1. Ni at the Σ13 (431)[-111] symmetric tilt grain boundary in fcc Cu, substituting for Cu 2.4 Å from the boundary plane, one solute atom per 0.98 nm²: DFT (r2SCAN) (remark: this method missed its lab check) segregation energy from a substitutional site in bulk Cu (negative if bound) 0.06 eV
2. Si0.5Ge0.5(100) with OH on the Si atom and H on the Ge atom of every dimer, alternating sides along the row, band of the Ge-H stretch of GeH bonded to three Si (one mode per cell) at the reacting site before the step O-H* + SiMe3(NMe2) → O-SiMe3* + HNMe2, 1.2 nm² cell: r²SCAN+rVV10 (remark: not checked against measurements; one random arrangement of the alloy) infrared intensity (per cell, field normal to the surface) 42 km/mol
3. Si(OH)3-Si(SiH3)(GeH3)2/HF2⁻ etch reaction (SiGe cluster model, Si-Si bond breaking, aqueous), 3 further explicit waters, etchant at 1 mol/L, associative path: ωB97M-V/C-PCM//B3LYP-D4 (remark: this method missed its lab check) Gibbs energy barrier at 25 °C (largest rise from the reactants or any minimum reached first) 53.2 kJ/mol, log10 of the Eyring rate per bond in s⁻¹ (25 °C, 1 mol/L of etchant) 3.5
4. the aqueous equilibrium [Sn(OH)6]²⁻ + C6H6O2 ⇌ [Sn(C6H4O2)(OH)4]²⁻ + 2 H2O, ligand, in any protonation state: catecholate: r²SCAN-D4/SMD//B3LYP-D4 with 12 explicit outer waters (remark: not checked against measurements, and ωB97M-V/SMD's mean absolute error on binding constants is 2.5 log units) log10 of the equilibrium constant at 25 °C 9.8
5. TiSi in Pnma, bismuth substituting for titanium, rich limits set by the pure elements or spontaneous vacancies, ignoring other compounds: PBEsol on r²SCAN geometries (remark: not checked against measurements) solution energy (Ti-rich, Bi from bulk Bi) 5.62 eV, solution energy (Si-rich, Bi from bulk Bi) 3.91 eV
6. freestanding ZrO2 membrane with (111) faces and 6 cation layers, derived from the monoclinic P21/c polymorph, bare, doped with 2 Gd for Zr and 1 O vacancy per 49 Å² cell, dopants in the second cation layer: r²SCAN+rVV10 (remark: not checked against measurements) solution energy (taking up bixbyite Gd2O3 and giving off monoclinic ZrO2) 0.061 eV per Gd, change on doping in the vacuum-level step (face near the dopants minus far face) -0.73 eV
7. Al(CH3CH(CH2)CH3)F* → Al(CH3CH(CH2)CH3)* + F* on the Al/Ru-terminated RuAl(110) surface: optB88-vdW//rev-vdW-DF2 (remark: this method puts whole depositions too far uphill) reaction energy (each species adsorbed separately) 0.49 eV
8. hydroxylated α-cristobalite SiO2(101) (single silanols, 4.9 OH/nm²), band of the O-H stretch of weakly hydrogen-bonded OH bonded to Si (the lower in wavenumber of 2 such; one mode per cell) at the reacting site before the step O-SiMe3* + AlMe3 → O-AlMe2* + SiMe4 (earlier: SiMe3(NMe2) binds at O-H and loses NMe2 as HNMe2), 1.6 nm² cell: DFT-PBEsol (remark: not checked against measurements) infrared intensity (per cell, field normal to the surface) 11 km/mol